First-principles data

bare α-quartz SiO2(0001), closed by siloxane bridges, reaction SiMe3(NMe2) → SiMe3* + NMe2* (dissociative adsorption), 1.44 nm² surface cell by r2SCAN+rVV10 (remark: may be largely strain) -> Si-O bond length of the newly formed bond in the product 1.67 Å, N-Si bond length of the newly formed bond in the product 1.72 Å